DD-PBE0 + transition-state theory with r2SCAN prefactors predicts that a V_O–2H complex in amorphous InGaZnO$_{4}$ (quench rate 270 K/ps) (mean over sites) (remark: a learned potential made the glass; not checked against measurements) has a log10 rate constant (s⁻¹) at 100 °C for M–H → M′–H transfer over the lowest barrier, q = 0 of 0.4, a log10 rate constant (s⁻¹) at 250 °C for M–H → M′–H transfer over the lowest barrier, q = 0 of 4.0 and a log10 rate constant (s⁻¹) at 400 °C for M–H → M′–H transfer over the lowest barrier, q = 0 of 5.9.
PBEsol on rescaled r2SCAN geometries predicts that an isolated 0.76 nm thick (100) slab of Rh (Fm$\bar{3}$m) (4 atomic layers, with 6.9 Cl atoms/nm² adsorbed in an ordered layer on the top face, 300 K, current along [001]) (remark: not checked against measurements; for the clean film: functionals differ widely on its moments) has a ballistic conductance ratio G/G$_{clean}$ (same crystallographic direction) of 0.608.
HSE06-D3(BJ) on r2SCAN+rVV10 geometries gives a parallel bilayer of HfS2 on GaS midway between AbbA BcA and AbbA CaB stacking (sites lettered from the bottom, anions in capitals, strained to a common lattice) (remark: not checked against measurements; sensitive to the layer spacing, which this method didn't relax) a ΔE relative to the AbbA BcA configuration of 23.88 meV per unit cell.
PBEsol on rescaled r2SCAN geometries predicts that a suspended 0.87 nm diameter [100]-oriented nanowire of Au (Fm$\bar{3}$m) (14 atoms per repeat, 300 K, current along the wire) (remark: not checked against measurements; partly reconstructed from the ideal cut) has a G$_{ball}$ (ΔE$_{F}$ = -0.2 eV) of 7.00 G₀, a G$_{ball}$ (ΔE$_{F}$ = -0.1 eV) of 7.88 G₀, a G$_{ball}$ (ΔE$_{F}$ = +0.1 eV) of 7.39 G₀ and a G$_{ball}$ (ΔE$_{F}$ = +0.2 eV) of 3.35 G₀.